Calculated properties

1. 2H-WSe2 (P63/mmc) with Sn on 4.17% of the W sites (6.7×10²⁰ cm⁻³), bulk layered crystal, periodic array of neutral dopants, at the undoped r2SCAN+rVV10 lattice, site symmetry -6m2: r2SCAN+rVV10 (remark: not checked against measurements; another form is close in energy, and other methods may prefer it) mean Sn nearest-neighbour bond length 2.660 Å, Sn displacement from the substitutional site 0.00 Å, magnetic moment per dopant atom 2 μ_B, mean undoped-host bond length at the substitution site 2.533 Å, mean lattice strain Δa/a on cell relaxation 0.404 %, relative change in lattice parameter c on relaxing the cell -0.280 %